Simulation summary

| Compound | Space group | System | Theory | Remark | Result |
|---|---|---|---|---|---|
| Pu2N2F7 | Cmmm | - | r2SCAN+rVV10 | - | opposite-spin valence band edge below the VBM 4.09 eV; energy of the other spin channel's band edge above the conduction band minimum 1.63 eV |
| SrYAuTe2Se | Cmcm | 197Au Mössbauer spectrum | r2SCAN+rVV10 | - | Au quadrupole splitting -0.62 mm/s; EFG Vzz (Au) -5.39 ×10²¹ V/m²; electric field gradient asymmetry η at the gold nucleus 0.71 |
| As8Te9 | R-3m | positive charge carriers (holes) | r2SCAN + SOC | The undoped crystal's own electrons and holes change the coefficient by 10 μV/K or more up to 10¹⁹ per cm³ at 300 K, up to 10²⁰ at 600 K and up to 10²⁰ at 900 K, and the second set's often at heavier doping and lower temperature too. Those values, of which some even have their sign reversed, hang on the overlap, and on giving electrons and holes the same relaxation time. r2SCAN can close a real gap. HSE06 gives these bands no gap | 600 K Seebeck coefficient when doped to 1e+18 carriers per cubic centimeter -18 μV/K; 600 K Seebeck coefficient when doped to 1e+19 carriers per cubic centimeter -7 μV/K |
| Ag3IrO4 | P4122 | 193Ir Mössbauer spectrum | r²SCAN | - | Ir quadrupole splitting 1.81 mm/s; EFG Vzz (Ir) 10.6 ×10²¹ V/m²; electric field gradient asymmetry η at the iridium nucleus 0.82 |
| BaAg2AsS4 | I222 | - | r2SCAN+rVV10 | - | per-atom electron population of the occupied Ag(4d) states 9.8; Ag 4d-band center vs. VBM (occupied states) -4.28 eV; per-atom electron population of the occupied Ba(5p) states 6.0; Ba 5p-band center vs. VBM (occupied states) -13.39 eV; per-atom electron population of the occupied As(4s) states 1.7; As 4s-band center vs. VBM (occupied states) -12.00 eV |
| Sc2MnIr3 | P63/mmc | - | r2SCAN + SOC | - | orbital moment μL of Sc with magnetisation parallel to [120] -0.008 μB; orbital moment μL of Ir with magnetisation parallel to [120] -0.015 μB; μ_orb of Mn (spins ∥ c) 0.014 μB; μ_orb of Ir (spins ∥ c) -0.010 μB |
| Tl2AgHgCl6 | C2/m | - | r2SCAN+rVV10 | - | EFG Vzz (Ag) -2.36 ×10²¹ V/m²; electric field gradient asymmetry η at the silver nucleus 0.27; EFG Vzz (Hg) -43.5 ×10²¹ V/m²; electric field gradient asymmetry η at the mercury nucleus 0.20 |
| K3Bi2NpTe6 | C2/m | - | r2SCAN+rVV10 | - | ΔE_hull 5 meV atom⁻¹ |
| SrIrGa3Al | Pmma | 193Ir Mössbauer spectrum | r²SCAN | - | Ir quadrupole splitting 0.65 mm/s; EFG Vzz (Ir) 4.18 ×10²¹ V/m²; electric field gradient asymmetry η at the iridium nucleus 0.27 |
| Mn3In2O8 | P-1 | - | r2SCAN+U | - | Fermi-level DOS projected onto Mn 3d orbitals (per eV per Mn atom) 0.44; Fermi-level DOS projected onto In 5s orbitals (per eV per In atom) 0.020; Fermi-level DOS projected onto In 5p orbitals (per eV per In atom) 0.019; Fermi-level DOS projected onto O 2p orbitals (per eV per O atom) 0.15 |
| LaAuGa | P-6m2 | 197Au Mössbauer spectrum | r²SCAN | - | Au quadrupole splitting 5.65 mm/s; EFG Vzz (Au) 53.3 ×10²¹ V/m²; electric field gradient asymmetry η at the gold nucleus 0.00 |
| Bi3InSe6 | R3m | holes | HSE06 + SOC | - | 300 K Seebeck coefficient when doped to 1e+21 carriers per cubic centimeter 54 μV/K |